Calculations on the reaction of Ga(CH3)3 with CH3CH2OH to form Ga(CH3CH2O)(CH3)2 and CH4 in the gas phase with CCSD(T)//ωB97X-D3(BJ) (remark: the same calculation in ωB97M-V missed its lab check on activation energies; its basis overbinds saddles with such heavy atoms, so the barrier is probably too low) yield an activation enthalpy at 298 K (from separated reactants, singlet path) of 28.9 kJ/mol.